## InGaTe2 (P3m1), sheet, 2 layers
HSEsol results
theoretical minimum direct band gap: 1.544 eV

## (010) Ba$_2$HfOS$_3$ surface (No. 71), 10.0 Å film
HSEsol results
theoretical bandgap energy: 2.67 eV